First-principles data

Calculations on K3IBr2 in No. 164 with LDA yield a formation enthalpy of -2.0 eV/atom.
With PBE+D3(BJ), we obtain for ZnSnS3 in P3m1 (started as P3m1) a calculated bandgap energy of 0.3 eV.
With GGA-PBE, we obtain for Nb2AsP in Imm2 (-2.25% biaxial strain in the (001) plane, other dimensions held) a density of states N(E) averaged over approximately EF ± 0.2 eV of 0.186 states/eV per atom, a total energy per atom referenced to zero strain of 25.31 meV atom⁻¹ and a direction-averaged in-plane stress σip (positive for tension) of -11.05 GPa.
Calculations on Ga2Li2SiGe3O12 in No. 1 (constrained to the Li2Al2SiGe3O12 lattice) with GGA-PBE (remark: doubtful) yield a hole effective mass (harmonic mean over directions) of 3.760 m_e.
With LDA, we obtain for a free-standing 2D crystal of WVSe4 (constrained to the MoWSe4 lattice) a density of states N(E) averaged over approximately EF ± 0.2 eV of 0.645 states/eV per atom and a maximum local spin moment of 0.000 μB.
With LDA (VWN), we obtain for TaHf2Y in No. 25 a density of states N(E) averaged over approximately EF ± 0.2 eV of 1.020 states/eV per atom and a mean Fermi velocity ⟨vF⟩ of 2.646 10⁵ m/s.
Calculations on AlInGa2Zn2O8 in Pm (-1% uniaxial strain along [100]) with GGA-PBEsol (remark: doubtful) yield a hole effective mass (harmonic mean over directions) of 1.142 m_e.
Calculations on ordered Mg0.25Zn0.75S in No. 8 with GGA-PBE yield a formation enthalpy of -0.9 eV/atom.